Compound & Space group & Method & Remark & Energy of mixing ΔE_mix (reference states: Sc4AsSb2Bi and Sc4AsP2Bi, both in space group P2/m) [meV/atom] \\
\hline
monoclinic As1 Bi1 P1 Sb1 Sc4 & P2/m & DFT (LDA) & doubtful: it includes the strain energy of another functional's geometry & 76.76 \\